Calculated properties

1. monoclinic ScMg<sub>4</sub>RbAs<sub>4</sub> (space group P2/m, #10), +3% biaxial strain in the (001) plane: PBEsol (remark: doubtful) electron effective mass 0.42 m_e
2. tetragonal Sn<sub>3</sub>ZnO<sub>4</sub> (space group P4mm, #99): PBE+D3(BJ) formation energy -1.26 eV/atom